DFT results

| formula | symmetry | functional | result |
|---|---|---|---|
| hexagonal KZnAs | P-6m2 | r2SCAN+rVV10 | shear modulus G 26 GPa; Young's modulus 64 GPa |
| orthorhombic YBeGe2 | Cmcm | r2SCAN+rVV10 | incompressibility 87 GPa |